[rev-vdW-DF2//r2SCAN+rVV10] amorphous SiO₂ bearing 1.4 free OH groups per nm², ligand transfer O* + Hhfac → O-H* + hfac*, which hands hfac to a top Si atom (originally bonded to 4 O), surface unit cell of 1.45 nm² (remark: not checked against measurements; another Si also takes a fifth neighbour, which the equation doesn't show; one patch of a glass that a learned potential made; the site is in a strained three-membered ring; the surface is metastable, as it has a lower form): reaction energy from the separated reactants to the product, in the surface's lowest form found = -1.21 eV